Simulation summary

[r2SCAN+rVV10 on rescaled r2SCAN geometries] cubic RuTi [Pm-3m], chlorine trapped by the ruthenium vacancy (remark: not checked against measurements): log10 of the vacancy-to-host-atom ratio at which half of the chlorine is trapped at 100 °C = -65.5, log10 of the vacancy-to-host-atom ratio at which half of the chlorine is trapped at 400 °C = -36.8, log10 of the vacancy-to-host-atom ratio at which half of the chlorine is trapped at 800 °C = -23.5